Bi2TeO6 [Cmce], -1% biaxial strain in the (100) plane
functional: MACE-MPA-0+D3(BJ) (machine-learned potential)
energy relative to the unstrained cell: 1.866 meV/atom
mean in-plane stress, positive in tension: -2.202 GPa

rhombohedral Be$_{2}$Zn$_{2}$STe$_{3}$ [No. 160], shear strain of +3.38% between the [11$\bar{2}$0] and [0001] directions
functional: GGA-PBEsol
energy relative to the unstrained cell: 2.333 meV/atom
shear stress: 0.971 GPa

triclinic CdBiAsO$_{5}$ [No. 2], +1.5% equibiaxial strain in (001)
functional: GGA-PBEsol
energy relative to the unstrained cell: 1.676 meV/atom
mean in-plane stress, positive in tension: 1.475 GPa

tetragonal zircon BiVO$_{4}$, +2.25% uniaxial deformation along [001]
functional: GGA-PBEsol
energy relative to the unstrained cell: 4.545 meV/atom
uniaxial stress, positive in tension: 4.510 GPa

Sn$_{2}$GeSe$_{6}$, freestanding sheet, isotropic in-plane strain of -1%
functional: GGA-PBEsol
energy relative to the unstrained cell: 2.496 meV/atom
mean in-plane stress, positive in tension: -0.926 N/m

tetragonal PtCu$_{3}$ [No. 129], +1.2% equibiaxial strain in (001)
functional: MEAM (force field)
energy relative to the unstrained cell: 1.959 meV/atom
mean in-plane stress, positive in tension: 2.024 GPa

ferroelectric perovskite CdTiO$_{3}$ [No. 33], -2.25% equibiaxial strain in (010)
functional: PET-OMat-S (machine-learned potential)
energy relative to the unstrained cell: 8.928 meV/atom
mean in-plane stress, positive in tension: -5.795 GPa

rock-salt YN [No. 225], shear strain of +2.25% between the [001] and [110] directions
functional: WC
energy relative to the unstrained cell: 2.920 meV/atom
shear stress: 2.889 GPa

tetragonal Zr$_{2}$Pd$_{2}$InP [No. 122], +1.5% equibiaxial strain in (100)
functional: PET-MAD-S 1.6 (machine-learned potential)
energy relative to the unstrained cell: 3.862 meV/atom
mean in-plane stress, positive in tension: 2.105 GPa

hexagonal BaAgBi [No. 194], +1.5% equibiaxial strain in (11$\bar{2}$0)
functional: GGA-PBEsol
energy relative to the unstrained cell: 2.855 meV/atom
mean in-plane stress, positive in tension: 1.043 GPa

cubic ZrIrCo$_{4}$ [No. 216], +1.5% strain along the [001] axis, no transverse cell relaxation
functional: GGA-PBEsol
energy relative to the unstrained cell: 2.791 meV/atom
uniaxial stress, positive in tension: 5.022 GPa

Mg3La3Pt2Pd [P-62m], +1% biaxial strain in the (0001) plane
functional: PET-OMat-S (machine-learned potential)
energy relative to the unstrained cell: 0.945 meV/atom
mean in-plane stress, positive in tension: 0.630 GPa